* α-quartz SiO2 [P3221], As on Si's site next to Mg on Si's site, charge 0, spin 1/2, about C1 symmetry, nucleus: O with 2 Si at 1.61 to 1.62 Å, 2.62 Å from the atom with the most spin: DFT-HSE06 (remark: HSE06, which gave the structure, may spread the hole too far) principal ¹⁷O hyperfine value (smallest in size) -4.56 MHz, principal ¹⁷O hyperfine value (middle in size) -4.81 MHz, principal ¹⁷O hyperfine value (largest in size) -13.0 MHz, core-polarization part of the isotropic ¹⁷O hyperfine coupling 2.03 MHz